Simulation summary

gas-phase dissociation GeF(dmamp)⁻ (rearranged) → Ge(dmamp) + F⁻, dmamp: 1-dimethylamino-2-methyl-2-propoxo; ωB97M-V//ωB97X-D3(BJ) (remark: not checked against measurements; the ion is at best metastable; a dipole-bound anion wouldn't show in this basis); ΔE_diss(0 K) 2.26 eV
gas-phase dissociation BMe2(OtBu)⁺ → BMe(OtBu) + CH3⁺; ωB97M-V//ωB97X-D3(BJ) (remark: not checked against measurements); ΔE_diss(0 K) 4.91 eV
gas-phase fragmentation of the RhF(CO)₂⁻ anion to F⁻ and neutral Rh(CO)₂; ωB97M-V//ωB97X-D3(BJ) (remark: not checked against measurements); ΔE_diss(0 K) 2.92 eV
gas-phase dissociation AlH(OMe)2⁻ → Al(OMe)2 + H⁻; ωB97M-V//ωB97X-D3(BJ) (remark: not checked against measurements; the ion is at best metastable); ΔE_diss(0 K) 2.88 eV
the gas-phase dissociation CoCl2(NHMe2)⁻ (in loosely held pieces) → CoCl2⁻ + HNMe2; ωB97M-V//ωB97X-D3(BJ) (remark: not checked against measurements); ΔE_diss(0 K) 0.30 eV
gas-phase dissociation NbCl4(SMe)⁺ → NbCl4⁺ + SMe; ωB97M-V//ωB97X-D3(BJ) (remark: not checked against measurements); ΔE_diss(0 K) 1.02 eV
gas-phase dissociation SbH2(OEt)⁻ → SbH2⁻ + OEt; ωB97M-V//ωB97X-D3(BJ) (remark: not checked against measurements; a structure keeps a stray imaginary mode); ΔE_diss(0 K) 1.39 eV
SiH₃I⁺ → H⁺ + SiH₂I in the gas phase; ωB97M-V//ωB97X-D3(BJ) (remark: not checked against measurements); ΔE_diss(0 K) 7.85 eV
gas-phase reaction CClI₃⁻ → CClI₂⁻ + I; ωB97M-V//ωB97X-D3(BJ) (remark: not checked against measurements); ΔE_diss(0 K) 1.16 eV
the gas-phase dissociation CoCl(tmeda)⁺ → Co(tmeda)⁺ + Cl, tmeda: tetramethylethylenediamine; ωB97M-V//ωB97X-D3(BJ) (remark: not checked against measurements); ΔE_diss(0 K) 4.00 eV
the gas-phase dissociation NH2Br⁺ → NH2⁺ + Br; ωB97M-V//ωB97X-D3(BJ) (remark: not checked against measurements); ΔE_diss(0 K) 3.89 eV
gas-phase dissociation Ru(C2Me2)(CO)3⁻ → Ru(C2Me2)(CO)2⁻ + CO, C2Me2: 2-butyne; ωB97M-V//ωB97X-D3(BJ) (remark: not checked against measurements); ΔE_diss(0 K) 1.19 eV